Calculated properties

DFT-r2SCAN predicts that Nb diffusing by the vacancy mechanism in TiB₂ (P6/mmm) (at a Ti lattice site with a paired Ti vacancy, rich limits bounded by the pure elements or by spontaneously forming vacancies, no competing compounds included) (remark: this method missed its lab check; may not be converged with the cell's size; diffusion in real samples may be far faster) has an activation energy of diffusion with equilibrium vacancies (Ti-rich) of 12.26 eV and an activation energy of diffusion with equilibrium vacancies (B-rich) of 8.90 eV.

optB86b-vdW on r2SCAN geometries predicts that Be diffusing by the vacancy mechanism in Al₃Ni₂ (P-3m1) (at an Al lattice site with a paired Al vacancy, rich limits bounded by the pure elements or by spontaneously forming vacancies, no competing compounds included) (remark: the same calculation in r2SCAN missed its lab check; an upper bound; diffusion in real samples may be far faster) has an activation energy of diffusion with equilibrium vacancies (Ni-rich) of 2.85 eV and an activation energy of diffusion with equilibrium vacancies (Al-rich) of 3.88 eV.

RPBE on r2SCAN geometries predicts that Au diffusing by the vacancy mechanism in RhSi (Pnma) (at a Si lattice site with a paired Si vacancy, cell axes ordered b < a < c, rich limits bounded by the pure elements or by spontaneously forming vacancies, no competing compounds included) (remark: the same calculation in r2SCAN missed its lab check; diffusion in real samples may be far faster) has an activation energy of diffusion with equilibrium vacancies (Rh-rich) of 1.47 eV and an activation energy of diffusion with equilibrium vacancies (Si-rich) of 3.05 eV.

RPBE on r2SCAN geometries gives Re diffusing by the vacancy mechanism in AlSc (Pm-3m) (initial Re substitution on the Sc sublattice with an Sc vacancy, most stable pair places Re on an Al site, chemical-potential bounds set by the pure elements or zero vacancy formation energy, no other compounds considered) (remark: the same calculation in r2SCAN missed its lab check; diffusion in real samples may be far faster) an activation energy of diffusion with equilibrium vacancies (Sc-rich) of 2.12 eV and an activation energy of diffusion with equilibrium vacancies (Al-rich) of 1.25 eV.

DFT-r2SCAN gives Co diffusing by the vacancy mechanism in MoSi₂ (I4/mmm) (at a Si lattice site with a paired Si vacancy, rich limits bounded by the pure elements or by spontaneously forming vacancies, no competing compounds included) (remark: this method missed its lab check; may not be converged with the cell's size; an upper bound; diffusion in real samples may be far faster) an activation energy of diffusion with equilibrium vacancies (Mo-rich) of 2.43 eV and an activation energy of diffusion with equilibrium vacancies (Si-rich) of 3.13 eV.

PBEsol on r2SCAN geometries gives Na diffusing by the vacancy mechanism in Ta₂N (P-31m) (at a Ta lattice site with a paired Ta vacancy, rich limits bounded by the pure elements or by spontaneously forming vacancies, no competing compounds included) (remark: the same calculation in r2SCAN missed its lab check; diffusion in real samples may be far faster) an activation energy of diffusion with equilibrium vacancies (Ta-rich) of 6.58 eV and an activation energy of diffusion with equilibrium vacancies (N-rich) of 4.99 eV.

DFT-r2SCAN predicts that Os migration by the vacancy mechanism in NiAl (Pm-3m) (starting from Os on Al's site and a vacancy of Al, whose lowest pair has Os moved to Ni's site, rich limits set by the pure elements or spontaneous vacancies, ignoring other compounds) (remark: this method missed its lab check; a lower, disordered structure isn't counted; an upper bound; diffusion in real samples may be far faster) has an activation energy of diffusion with equilibrium vacancies (Ni-rich) of 2.83 eV and an activation energy of diffusion with equilibrium vacancies (Al-rich) of 3.89 eV.

DFT-r2SCAN predicts that Hf diffusing by the vacancy mechanism in Al₂Au (Fm-3m) (at an Al lattice site with a paired Al vacancy, rich limits bounded by the pure elements or by spontaneously forming vacancies, no competing compounds included) (remark: this method missed its lab check; diffusion in real samples may be far faster) has an activation energy of diffusion with equilibrium vacancies (Au-rich) of 2.16 eV and an activation energy of diffusion with equilibrium vacancies (Al-rich) of 2.89 eV.

optB86b-vdW on r2SCAN geometries predicts that Ca diffusing by the vacancy mechanism in IrSi (Pnma) (at a Si lattice site with a paired Si vacancy, cell axes ordered b < a < c, rich limits bounded by the pure elements or by spontaneously forming vacancies, no competing compounds included) (remark: the same calculation in r2SCAN missed its lab check; the whole cell distorts, so it may depend on the cell's size; may not be converged with the cell's size; an upper bound; diffusion in real samples may be far faster) has an activation energy of diffusion with equilibrium vacancies (Ir-rich) of 2.61 eV and an activation energy of diffusion with equilibrium vacancies (Si-rich) of 3.91 eV.

RPBE on r2SCAN geometries gives Ge diffusing by the vacancy mechanism in Ti₂CN (I4₁/amd) (atomically ordered alloy, impurity substituting for titanium and paired with a vacant titanium site) (remark: the same calculation in r2SCAN missed its lab check; diffusion in real samples may be far faster) an activation energy of diffusion with equilibrium vacancies (against bulk Ti) of 8.57 eV.

DFT-r2SCAN predicts that Cd diffusing by the vacancy mechanism in AlTiN₂ (I4₁/amd) (atomically ordered alloy, impurity substituting for nitrogen and paired with a vacant nitrogen site) (remark: this method missed its lab check; diffusion in real samples may be far faster) has an activation energy of diffusion with equilibrium vacancies (against N2) of 6.42 eV.

optB86b-vdW on r2SCAN geometries predicts that Be diffusing by the vacancy mechanism in TiRu (Pm-3m) (at a Ti lattice site with a paired Ti vacancy, rich limits bounded by the pure elements or by spontaneously forming vacancies, no competing compounds included) (remark: the same calculation in r2SCAN missed its lab check; may not be converged with the cell's size; an upper bound; diffusion in real samples may be far faster) has an activation energy of diffusion with equilibrium vacancies (Ru-rich) of 4.97 eV and an activation energy of diffusion with equilibrium vacancies (Ti-rich) of 6.50 eV.

RPBE on r2SCAN geometries predicts that Mo diffusing by the vacancy mechanism in AlRh (Pm-3m) (at a Rh lattice site with a paired Rh vacancy, rich limits bounded by the pure elements or by spontaneously forming vacancies, no competing compounds included) (remark: the same calculation in r2SCAN missed its lab check; diffusion in real samples may be far faster) has an activation energy of diffusion with equilibrium vacancies (Rh-rich) of 4.86 eV and an activation energy of diffusion with equilibrium vacancies (Al-rich) of 3.27 eV.

optB86b-vdW on r2SCAN geometries predicts that K diffusing by the vacancy mechanism in Al₃Ru₂ (I4/mmm) (at an Al lattice site with a paired Al vacancy, rich limits bounded by the pure elements or by spontaneously forming vacancies, no competing compounds included) (remark: the same calculation in r2SCAN missed its lab check; an upper bound; diffusion in real samples may be far faster) has an activation energy of diffusion with equilibrium vacancies (Ru-rich) of 2.77 eV and an activation energy of diffusion with equilibrium vacancies (Al-rich) of 3.89 eV.

optB86b-vdW on r2SCAN geometries gives Y diffusing by the vacancy mechanism in Ni₂Si (Pnma) (at a Ni lattice site with a paired Ni vacancy, cell axes ordered b < a < c, rich limits bounded by the pure elements or by spontaneously forming vacancies, no competing compounds included) (remark: the same calculation in r2SCAN missed its lab check; an upper bound; diffusion in real samples may be far faster) an activation energy of diffusion with equilibrium vacancies (Ni-rich) of 2.18 eV and an activation energy of diffusion with equilibrium vacancies (Si-rich) of 1.37 eV.

optB86b-vdW on r2SCAN geometries gives Os diffusing by the vacancy mechanism in HfC (Fm-3m) (at a C lattice site with a paired C vacancy, rich limits bounded by the pure elements or by spontaneously forming vacancies, no competing compounds included) (remark: the same calculation in r2SCAN missed its lab check; diffusion in real samples may be far faster) an activation energy of diffusion with equilibrium vacancies (Hf-rich) of 2.14 eV and an activation energy of diffusion with equilibrium vacancies (C-rich) of 3.55 eV.

DFT-r2SCAN gives Bi diffusing by the vacancy mechanism in TiN (Fm-3m) (at a N lattice site with a paired N vacancy, rich limits bounded by the pure elements or by spontaneously forming vacancies, no competing compounds included) (remark: this method missed its lab check; diffusion in real samples may be far faster) an activation energy of diffusion with equilibrium vacancies (Ti-rich) of 2.70 eV and an activation energy of diffusion with equilibrium vacancies (N-rich) of 4.92 eV.

DFT-r2SCAN predicts that vanadium diffusing by the vacancy mechanism in AlTa₂C (P6₃/mmc) (substitutional on the Al site, paired with V_Al) (remark: this method missed its lab check; diffusion in real samples may be far faster) has an activation energy of diffusion with equilibrium vacancies (against bulk Al) of 4.17 eV.

optB86b-vdW on r2SCAN geometries gives K diffusing by the vacancy mechanism in HfN (Fm-3m) (at a Hf lattice site with a paired Hf vacancy, rich limits bounded by the pure elements or by spontaneously forming vacancies, no competing compounds included) (remark: the same calculation in r2SCAN missed its lab check; diffusion in real samples may be far faster) an activation energy of diffusion with equilibrium vacancies (Hf-rich) of 6.10 eV and an activation energy of diffusion with equilibrium vacancies (N-rich) of 4.44 eV.

RPBE on r2SCAN geometries predicts that Ni diffusing by the vacancy mechanism in RuSi (Pm-3m) (at a Si lattice site with a paired Si vacancy, rich limits bounded by the pure elements or by spontaneously forming vacancies, no competing compounds included) (remark: the same calculation in r2SCAN missed its lab check; may not be converged with the cell's size; diffusion in real samples may be far faster) has an activation energy of diffusion with equilibrium vacancies (Ru-rich) of 2.75 eV and an activation energy of diffusion with equilibrium vacancies (Si-rich) of 3.22 eV.

optB86b-vdW on r2SCAN geometries predicts that Ca diffusing by the vacancy mechanism in AlTi₂N (P6₃/mmc) (substitutional on the Al site, paired with V_Al) (remark: the same calculation in r2SCAN missed its lab check; diffusion in real samples may be far faster) has an activation energy of diffusion with equilibrium vacancies (against bulk Al) of 3.67 eV.

DFT-r2SCAN gives vanadium diffusing by the vacancy mechanism in MoN (Pnma) (on the Mo site, paired with a V_Mo, axes b < c < a, rich limits from the pure elements or spontaneous vacancy formation, competing phases ignored) (remark: this method missed its lab check; the perfect host can distort, which makes this less sure; diffusion in real samples may be far faster) an activation energy of diffusion with equilibrium vacancies (Mo-rich) of 3.38 eV and an activation energy of diffusion with equilibrium vacancies (N-rich) of 2.36 eV.

DFT-r2SCAN predicts that vanadium diffusing by the vacancy mechanism in Nb₄N₃ (I4/mmm) (at a Nb lattice site with a paired Nb vacancy, rich limits bounded by the pure elements or by spontaneously forming vacancies, no competing compounds included) (remark: this method missed its lab check; diffusion in real samples may be far faster) has an activation energy of diffusion with equilibrium vacancies (Nb-rich) of 4.95 eV and an activation energy of diffusion with equilibrium vacancies (N-rich) of 3.32 eV.

DFT-r2SCAN gives Ir diffusing by the vacancy mechanism in NiSi₂ (Fm-3m) (initial Ir substitution on the Si sublattice with an Si vacancy, most stable pair places Ir on a Ni site, chemical-potential bounds set by the pure elements or zero vacancy formation energy, no other compounds considered) (remark: this method missed its lab check; may not be converged with the cell's size; an upper bound; diffusion in real samples may be far faster) an activation energy of diffusion with equilibrium vacancies (Ni-rich) of 1.63 eV and an activation energy of diffusion with equilibrium vacancies (Si-rich) of 1.80 eV.

DFT-r2SCAN predicts that Si migration by the vacancy mechanism in VN (P-6m2) (on N's site, paired with a vacancy of N, rich limits set by the pure elements or spontaneous vacancies, ignoring other compounds) (remark: this method missed its lab check; a structure wasn't relaxed in its final electronic state; an upper bound; diffusion in real samples may be far faster) has an activation energy of diffusion with equilibrium vacancies (V-rich) of 4.31 eV and an activation energy of diffusion with equilibrium vacancies (N-rich) of 7.02 eV.